Calculated properties

According to G0W0 with spin-orbit coupling, scandium iodide (space group R$\bar{3}$c, rhombohedral) has a calculated band-gap energy of 2.93 eV.
According to DFT (r2SCAN), AuSi$_2$Sb$_3$ (space group Cc, monoclinic) has an enthalpy of formation of 0.13 eV/atom.